crystal & case & functional & remark & ETS − E(separated reactants) [eV] & activation energy from the adsorbed state [eV] & increase in TS energy caused by the inhibitor, relative to the uninhibited surface, each at its best site [eV] \\
\hline
amorphous SiO₂ surface with an OH density of 4.1 nm⁻² & reaction O-H* + MoCp2H2 → O-MoH(C5H5)2* + H2 (MoCp2H2 = bis(cyclopentadienyl)dihydridomolybdenum) at a full inhibitor layer of (dimethylamino)trimethylsilane (bound by SiMe3(NMe2) + H* → SiC3H9* + C2H7N; 2.8 per nm²), supercell area of 1.45 nm² & rev-vdW-DF2//r2SCAN+rVV10 & not checked against measurements; from a constrained structure, not a true saddle; one patch of a glass that a learned potential made; the slab has a lower form & 3.17 & 3.69 & 2.96 \\